* glassy (Ta2O5)0.63(Ga2O3)0.37: r²SCAN+rVV10 (remark: a learned potential made the glass) density 6.745 g/cm³, Young's modulus 88.5 GPa, mean coordination of the cations 5.19, mean bond length 1.933 Å, formation energy -2.70 eV/atom
* glassy (ZnO)0.693(In2O3)0.222(Al2O3)0.085: r²SCAN+rVV10 (remark: a learned potential made the glass) density 5.771 g/cm³, Young's modulus 107 GPa, mean coordination of the cations 4.66, mean bond length 2.031 Å, formation energy -1.88 eV/atom
* amorphous Hf57La31Ba12 oxide: r²SCAN+rVV10 (remark: a learned potential made the glass) density 7.697 g/cm³, Young's modulus 104 GPa, mean coordination of the cations 6.58, mean bond length 2.330 Å, formation energy -3.70 eV/atom
* glassy (Ga2O3)0.25(SnO2)0.425(ZnO)0.325: r²SCAN+rVV10 (remark: a learned potential made the glass) density 5.933 g/cm³, Young's modulus 124 GPa, mean coordination of the cations 5.04, mean bond length 1.988 Å, formation energy -1.82 eV/atom
* amorphous Si58Al31Zr11 oxide: r²SCAN+rVV10 (remark: a learned potential made the glass) density 2.805 g/cm³, Young's modulus 84.8 GPa, mean coordination of the cations 4.27, mean bond length 1.742 Å, formation energy -3.06 eV/atom
* glassy Ge10Se90 (at.%): r²SCAN+rVV10 (remark: a learned potential made the glass) density 4.217 g/cm³, Young's modulus 12.2 GPa, mean coordination 2.20, mean bond length 2.368 Å, formation energy 9.53e-05 eV/atom
* glassy (La2O3)0.536(HfO2)0.4(Ta2O5)0.064: r²SCAN+rVV10 (remark: a learned potential made the glass) density 7.218 g/cm³, Young's modulus 94.8 GPa, mean coordination of the cations 6.62, mean bond length 2.359 Å, formation energy -3.70 eV/atom
* glassy Sb9Se16S75 (at.%): r²SCAN+rVV10 (remark: a learned potential made the glass) density 2.849 g/cm³, Young's modulus 13.5 GPa, mean bond length 2.222 Å, formation energy 0.0483 eV/atom